copper aluminum gallium oxide (Cu2AlGa3O8) (R-3m) by DFT (LDA) => electronic DOS in a window of about ±0.4 eV centered on the Fermi energy 0.514 states/eV per atom, spin polarisation in the vicinity of the Fermi level -58.71 %, max. atomic spin moment ms 0.613 Bohr magnetons
Cs-Ba-Sr-Bi compound Cs4BaSr3Bi4 (I-42m), -0.8% biaxial strain in the (001) plane by DFT (r2SCAN) (remark: without LO-TO splitting) => highest-frequency Γ mode without LO–TO splitting 135 cm-1
Nb (Fddd), +1.5% biaxial strain in the (010) plane, other dimensions held by DFT (LDA) => electronic DOS in a window of about ±0.2 eV centered on the Fermi energy 1.112 states/eV per atom, average Fermi velocity 5.601 10⁵ m/s, E_strain 7.735 meV atom⁻¹, mean in-plane stress σ∥ (positive = tensile) 5.597 GPa
barium bismuth tantalum oxide (Ba2BiTaO6) (C2/m) by DFT-PBEsol => V/N 15.5 Å3/atom